DFT results

We ran WC on Li₃AgSi₂O₆ [P2₁, no. 4] and found that its calculated smallest direct gap is 2.331 eV.
We ran HSE06+D3 on HgTeSeS [C2/m, no. 12] and found that its volume is 26.7 Å³ per atom.
When InMoO₄F [C2/m, no. 12] (-1.5% uniaxial deformation along [001]) is calculated with HSE06, the calculated band gap is 5.49 eV.
When zinc-blende BeS [F4̄3m, no. 216] is calculated with GAM, the volume is 14.9 Å³ per atom.
When K₄OCl₂ [I4/mmm, no. 139] is calculated with DD-RSH-CAM, the calculated band gap is 4.43 eV.
We ran rVV10 on In2TeSe [Cm] (remark: doubtful: it relaxed to a cell whose proportions differ from the given one's by over 8%) and found that its calculated smallest direct gap is 0.565 eV.
When Cs2PdH4 [P42/mnm] (+3.6% uniaxial strain along [001], other dimensions held) is calculated with PBEsol, the static dielectric constant is 6.5.
We ran r2SCAN50 on In₅NP₂As₂ [R3m, no. 160] (ε_biax = -2.4% in the (0001) plane, all other strains zero) and found that its calculated band gap is 1.43 eV.
When TaIrCu2 [I4/mmm] is calculated with HSE06, the calculated band gap is 0.00 eV.
We ran AM05 on BaCa4Cd [P4/mmm] (+1.5% biaxial strain in the (001) plane) and found that its volume is 37.6 Å³ per atom.
We ran r²SCAN on NiAs-type NbS and found that its formation energy is -1.09 eV per atom.
We ran r2SCAN+D3(BJ)+SOC on Sc₃As₂ [R3̄m, no. 166] and found that its density of states within about 0.2 eV of the Fermi level is 0.787 states/eV per atom.
When Ag₂IrNiCu₂Al₂ [P4̄m2, no. 115] is calculated with r2SCAN+rVV10 (remark: doubtful: it includes the strain energy of another functional's geometry), the formation energy is -0.13 eV per atom.
We ran HSE06 on CdGa₄P₄S [R3m, no. 160] and found that its calculated smallest direct gap is 2.388 eV.
We ran PBEsol on YAl2CNO [R-3m] (on the lattice of ScAl2CNO) and found that its lowest optical phonon at the zone centre (negative if imaginary) is 93.25 cm⁻¹.
When TaRuP [F-43m] is calculated with PBEsol, the lowest optical phonon at the zone centre (negative if imaginary) is 221.0 cm⁻¹, the mean electronic relative permittivity is 19.07, the mean lattice thermal conductivity at 300 K is 37.82 W/(m K), the mean lattice thermal conductivity at 300 K with a single isotope of each element is 38.88 W/(m K), the long-wavelength refractive index (mean over directions) is 4.367 and the birefringence (extraordinary less ordinary index) is 0.000.